{"compound": "CoWP", "space_group": "Pnma", "method": "SCAN", "density of states within about 0.4 eV of the Fermi energy [states/eV per atom]": 0.511}
{"compound": "TaMo5N6", "space_group": "#12", "system": "(001)-plane biaxial strain: +3%", "method": "PBE", "density of states within about 0.4 eV of the Fermi energy [states/eV per atom]": 0.428}
{"compound": "HfW5N6", "space_group": "P-31m", "method": "PBE", "density of states within about 0.4 eV of the Fermi energy [states/eV per atom]": 0.430}
{"compound": "Ta3Nb5C8", "space_group": "#156", "system": "in the Ta3Nb5N8 lattice", "method": "r2SCAN", "density of states within about 0.4 eV of the Fermi energy [states/eV per atom]": 0.670}